O interstitial defect in the vicinity of the monoclinic HfO2(001)/a-SiO2 interface, 2.3 Å into the monoclinic HfO2 from interface 2, bonded to 3 Hf at charge 0, bonded to 3 Hf at charge -2 by HSE (remark: one site in one model; a metastable level; the defect moves or rebonds away from this site; its depth differs with its charge; this method missed its lab check; includes rebonding) => VBM-referenced vertical level of monoclinic HfO2, charge -1 to -2 3.85 eV, E(q = -2, geometry of q = -1) − E(q = -2, relaxed geometry) 1.87 eV, VBM-referenced vertical level of monoclinic HfO2, charge -2 to -1 0.28 eV, E(q = -1, geometry of q = -2) − E(q = -1, relaxed geometry) 1.70 eV, configuration-coordinate difference ΔQ between the -1 and -2 charge states 9.8 amu^½ Å